* a-SiO<sub>2</sub> slab with a trimethylsilyloxy surface density of 2.1/nm² and a surface OH density of 2.1/nm², etch step (*O)3Si(OSi(CH3)3) + HF(g) + HF(g) → (*O)3SiF + HF(g) + Si(CH3)3(OH)(g) (HF replacing OSi(CH3)3, with a second HF as the proton's relay), initial coordination shell of the reacting Si: 4 O at 1.59, 1.61, 1.65 and 1.65 Å, scissile bond 1.59 Å, supercell area 1.45 nm²: r2SCAN+rVV10 (remark: not checked against measurements; one patch of a glass that a learned potential made; one site of one small amorphous model) combined adsorption energy E<sub>ads</sub> of both molecules in the pre-reaction complex (negative if favourable) -1.01 eV